Measurements on SiO2 (amorphous) find a mean surface energy of 0.26 J/m² (296 K, total surface energy, anhydrous, heat of solution). At the DFT (PBE) level, the (100) facet of stishovite (SiO2) (P4_2/mnm) (10.6 Å film) shows a surface energy γ of 0.95 J/m^2.